DFT results

Formula, Space group, Case, Method, Remark, Surface energy [J/m2]
tristrontium diphosphide (Sr3P2), P-3m1, "(10-10) facet, 4.4 Å thick", PET-OMat-S+D3(BJ) (machine-learned potential), -, 1.13
Ga2AlN2As, Imm2, "(100) surface, 6.8 Å film", vdW-DF-cx, doubtful: it includes the strain energy of another functional's geometry, 1.12
Ta4Mo5, I4/mmm, "(110) facet, 20.3 Å thick", MS0, doubtful: it includes the strain energy of another functional's geometry, 2.84
TaPd2Cu, P4/mmm, "(110) surface, 8.0 Å film", PBEsol, -, 2.23
RaAg2SnS4, I222, "(010) facet, 7.2 Å thick", SCAN+rVV10, doubtful: it includes the strain energy of another functional's geometry, 0.39
WPd12, Im-3, "(001) facet, 7.3 Å thick", PBEsol, -, 1.99
perovskite LuGaO3, -, "(100) facet, 5.5 Å thick", PBEsol, -, 1.38
MoRh2Cu, I4/mmm, "(100) surface, 5.8 Å film", MACE-MPA-0 (machine-learned potential), -, 2.31